ScTiFe2 in P4/mmm by r2SCAN meta-GGA => plasma frequency 4.93 eV, rms Fermi velocity 3.84 ×10⁵ m/s, resistivity times mean free path 8.98 ×10⁻¹⁶ Ω m², lowest plasma frequency 4.47 eV, highest plasma frequency 5.14 eV, resistivity times mean free path along best axis 7.70 ×10⁻¹⁶ Ω m²